Task: estimate the PBEsol at r²SCAN's lattice result for a sulfur atom occupying a nitrogen lattice site paired with an iron atom occupying a gallium lattice site (S_N–Fe_Ga) in gallium nitride (C3v-symmetric defect, net charge +1).
Answer: average S–Ga bond length over 3 bonds to the defect S 2.257 Å